compound; case; theory; ⟨r(Cu–N_amine)⟩ [angstrom]; average Cu–O distance to the coordinated water molecules [angstrom]; number of hydrogen bonds accepted from the solute by outer-shell water molecules; number of H-bonds accepted by the solute from the outer waters
aqueous species Cu(NH₂OH)(H₂O)₃⁺; "roughly seesaw, singlet, ligand bound by 1 amine N, protonated at O on N; ligand, in any protonation state: hydroxylamine"; B3LYP-D4/C-PCM with 12 explicit outer waters; 2.010; 2.244; 7; 3